Simulation summary

| Compound | Space group | Method | Result |
|---|---|---|---|
| Pt<sub>6</sub>ZrMg | P4/mmm, tetragonal | r²SCAN | bare conduction-electron plasma energy E<sub>p</sub> 4.54 eV; minimum unscreened plasma energy over polarizations 4.03 eV; lowest plasmon energy 21.24 eV; α<sub>s</sub> (opaque sample) 41 %; light transmittance τ<sub>v</sub> of a 10 nm layer 14 %; spectral width of the hyperbolic regime 0.00 eV |
| PtNb<sub>6</sub>Ti | Amm2, orthorhombic | r²SCAN | bare conduction-electron plasma energy E<sub>p</sub> 5.09 eV; minimum unscreened plasma energy over polarizations 4.72 eV; lowest plasmon energy 12.56 eV; plasmonic figure of merit −ε′/ε″ at 633 nm 0.51; α<sub>s</sub> (opaque sample) 30 %; light transmittance τ<sub>v</sub> of a 10 nm layer 18 % |
| Ga<sub>8</sub>Ir<sub>3</sub>Lu<sub>3</sub> | Immm, orthorhombic | r²SCAN | bare conduction-electron plasma energy E<sub>p</sub> 3.17 eV; minimum unscreened plasma energy over polarizations 2.38 eV; lowest plasmon energy 15.53 eV; α<sub>s</sub> (opaque sample) 46 %; light transmittance τ<sub>v</sub> of a 10 nm layer 23 %; spectral width of the hyperbolic regime 0.00 eV |
| Ga<sub>6</sub>ZnAg<sub>2</sub> | C2/m, monoclinic | r²SCAN | bare conduction-electron plasma energy E<sub>p</sub> 6.29 eV; minimum unscreened plasma energy over polarizations 5.21 eV; lowest plasmon energy 12.68 eV; plasmonic figure of merit −ε′/ε″ at 633 nm 0.85; α<sub>s</sub> (opaque sample) 20 %; light transmittance τ<sub>v</sub> of a 10 nm layer 11 % |
| SnZr<sub>4</sub>C<sub>2</sub> | Cmcm, orthorhombic | r²SCAN | bare conduction-electron plasma energy E<sub>p</sub> 3.25 eV; minimum unscreened plasma energy over polarizations 2.51 eV; lowest plasmon energy 17.72 eV; α<sub>s</sub> (opaque sample) 51 %; light transmittance τ<sub>v</sub> of a 10 nm layer 29 %; spectral width of the hyperbolic regime 0.00 eV |
| GaPdYCa | Amm2, orthorhombic | r²SCAN | bare conduction-electron plasma energy E<sub>p</sub> 3.57 eV; minimum unscreened plasma energy over polarizations 3.16 eV; lowest plasmon energy 11.82 eV; plasmonic figure of merit −ε′/ε″ at 633 nm 0.57; α<sub>s</sub> (opaque sample) 38 %; light transmittance τ<sub>v</sub> of a 10 nm layer 34 % |
| Al<sub>7</sub>Ag<sub>3</sub> | P-1, triclinic | r²SCAN | bare conduction-electron plasma energy E<sub>p</sub> 8.24 eV; minimum unscreened plasma energy over polarizations 7.35 eV; lowest plasmon energy 15.05 eV; plasmonic figure of merit −ε′/ε″ at 633 nm 1.2; α<sub>s</sub> (opaque sample) 17 %; light transmittance τ<sub>v</sub> of a 10 nm layer 13 % |
| RhSrGe<sub>2</sub>Si | I4mm, tetragonal | r²SCAN | bare conduction-electron plasma energy E<sub>p</sub> 4.52 eV; minimum unscreened plasma energy over polarizations 4.26 eV; lowest plasmon energy 15.22 eV; plasmonic figure of merit −ε′/ε″ at 633 nm 0.72; α<sub>s</sub> (opaque sample) 38 %; light transmittance τ<sub>v</sub> of a 10 nm layer 39 % |
| Rh<sub>3</sub>Zr<sub>2</sub>Sc<sub>2</sub> | R-3m, rhombohedral | r²SCAN | bare conduction-electron plasma energy E<sub>p</sub> 3.95 eV; minimum unscreened plasma energy over polarizations 3.08 eV; lowest plasmon energy 11.94 eV; α<sub>s</sub> (opaque sample) 48 %; light transmittance τ<sub>v</sub> of a 10 nm layer 30 %; spectral width of the hyperbolic regime 0.00 eV |
| Pt<sub>3</sub>MgCa<sub>2</sub>Ge<sub>4</sub> | P-4m2, tetragonal | r²SCAN | bare conduction-electron plasma energy E<sub>p</sub> 5.12 eV; minimum unscreened plasma energy over polarizations 4.47 eV; lowest plasmon energy 14.44 eV; plasmonic figure of merit −ε′/ε″ at 633 nm 0.72; α<sub>s</sub> (opaque sample) 38 %; light transmittance τ<sub>v</sub> of a 10 nm layer 43 % |
| Pa2ZnSi3 | P-6m2 | r²SCAN | bare conduction-electron plasma energy E<sub>p</sub> 2.75 eV; minimum unscreened plasma energy over polarizations 2.19 eV; lowest plasmon energy 16.42 eV; α<sub>s</sub> (opaque sample) 45 %; light transmittance τ<sub>v</sub> of a 10 nm layer 25 %; spectral width of the hyperbolic regime 0.00 eV |
| Bi<sub>3</sub>In<sub>2</sub>Ca | C2/c, monoclinic | r²SCAN+rVV10 | bare conduction-electron plasma energy E<sub>p</sub> 4.69 eV; minimum unscreened plasma energy over polarizations 4.45 eV; lowest plasmon energy 12.97 eV; plasmonic figure of merit −ε′/ε″ at 633 nm 0.91; α<sub>s</sub> (opaque sample) 24 %; light transmittance τ<sub>v</sub> of a 10 nm layer 19 % |
| Sn<sub>3</sub>InPd<sub>4</sub>Y<sub>2</sub> | P-4m2, tetragonal | r²SCAN | bare conduction-electron plasma energy E<sub>p</sub> 4.99 eV; minimum unscreened plasma energy over polarizations 4.65 eV; lowest plasmon energy 12.77 eV; plasmonic figure of merit −ε′/ε″ at 633 nm 0.49; α<sub>s</sub> (opaque sample) 40 %; light transmittance τ<sub>v</sub> of a 10 nm layer 40 % |
| Sr2Ni3CuSi2 | P3m1 | r²SCAN | bare conduction-electron plasma energy E<sub>p</sub> 5.19 eV; minimum unscreened plasma energy over polarizations 0.78 eV; lowest plasmon energy 12.54 eV; plasmonic figure of merit −ε′/ε″ at 633 nm 0.27; α<sub>s</sub> (opaque sample) 41 %; light transmittance τ<sub>v</sub> of a 10 nm layer 41 % |
| Y2PdGa2 | C2/m | r²SCAN | bare conduction-electron plasma energy E<sub>p</sub> 3.03 eV; minimum unscreened plasma energy over polarizations 1.79 eV; lowest plasmon energy 13.37 eV; plasmonic figure of merit −ε′/ε″ at 633 nm 0.42; α<sub>s</sub> (opaque sample) 43 %; light transmittance τ<sub>v</sub> of a 10 nm layer 38 % |
| TiNbPd14 | P4/mmm | r²SCAN | bare conduction-electron plasma energy E<sub>p</sub> 4.16 eV; minimum unscreened plasma energy over polarizations 3.41 eV; lowest plasmon energy 8.41 eV; plasmonic figure of merit −ε′/ε″ at 633 nm 0.29; α<sub>s</sub> (opaque sample) 34 %; light transmittance τ<sub>v</sub> of a 10 nm layer 14 % |
| TaZr<sub>2</sub>Se<sub>6</sub> | C2/m, monoclinic | r²SCAN+rVV10 | bare conduction-electron plasma energy E<sub>p</sub> 2.64 eV; minimum unscreened plasma energy over polarizations 1.00 eV; lowest plasmon energy 0.88 eV; spectral width of the transmission window above the plasmon 0.03 eV; α<sub>s</sub> (opaque sample) 63 %; light transmittance τ<sub>v</sub> of a 10 nm layer 45 % |
| Sn<sub>2</sub>K | P6<sub>3</sub>/mmc, hexagonal | r²SCAN | bare conduction-electron plasma energy E<sub>p</sub> 5.09 eV; minimum unscreened plasma energy over polarizations 4.76 eV; lowest plasmon energy 11.62 eV; plasmonic figure of merit −ε′/ε″ at 633 nm 0.82; α<sub>s</sub> (opaque sample) 29 %; light transmittance τ<sub>v</sub> of a 10 nm layer 30 % |
| PtPd<sub>4</sub>Nb<sub>5</sub> | P4/mmm, tetragonal | r²SCAN | bare conduction-electron plasma energy E<sub>p</sub> 6.09 eV; minimum unscreened plasma energy over polarizations 5.24 eV; lowest plasmon energy 12.14 eV; plasmonic figure of merit −ε′/ε″ at 633 nm 0.60; α<sub>s</sub> (opaque sample) 33 %; light transmittance τ<sub>v</sub> of a 10 nm layer 21 % |
| Sr2Pd4InSi3 | P-4m2 | r²SCAN | bare conduction-electron plasma energy E<sub>p</sub> 4.70 eV; minimum unscreened plasma energy over polarizations 3.79 eV; lowest plasmon energy 12.81 eV; plasmonic figure of merit −ε′/ε″ at 633 nm 0.78; α<sub>s</sub> (opaque sample) 32 %; light transmittance τ<sub>v</sub> of a 10 nm layer 38 % |
| Al<sub>2</sub>Rh<sub>4</sub>TiSc | P4/mmm, tetragonal | r²SCAN | bare conduction-electron plasma energy E<sub>p</sub> 3.58 eV; lowest plasmon energy 16.06 eV; α<sub>s</sub> (opaque sample) 51 %; light transmittance τ<sub>v</sub> of a 10 nm layer 33 %; spectral width of the hyperbolic regime 0.00 eV; mean imaginary part of the interband dielectric function from 800 to 2500 nm 19 |
| LaY3Cu2 | P4/mmm | r²SCAN | bare conduction-electron plasma energy E<sub>p</sub> 3.96 eV; minimum unscreened plasma energy over polarizations 2.70 eV; lowest plasmon energy 11.74 eV; plasmonic figure of merit −ε′/ε″ at 633 nm 0.59; α<sub>s</sub> (opaque sample) 36 %; light transmittance τ<sub>v</sub> of a 10 nm layer 33 % |
| Nb2MoCu | P4/mmm | r²SCAN | bare conduction-electron plasma energy E<sub>p</sub> 5.20 eV; minimum unscreened plasma energy over polarizations 5.06 eV; lowest plasmon energy 12.62 eV; plasmonic figure of merit −ε′/ε″ at 633 nm 0.06; α<sub>s</sub> (opaque sample) 38 %; light transmittance τ<sub>v</sub> of a 10 nm layer 17 % |
| Cu<sub>4</sub>Y<sub>3</sub>Si<sub>2</sub> | P-62m, hexagonal | r²SCAN | bare conduction-electron plasma energy E<sub>p</sub> 3.77 eV; minimum unscreened plasma energy over polarizations 3.37 eV; lowest plasmon energy 14.41 eV; α<sub>s</sub> (opaque sample) 49 %; light transmittance τ<sub>v</sub> of a 10 nm layer 27 %; spectral width of the hyperbolic regime 0.00 eV |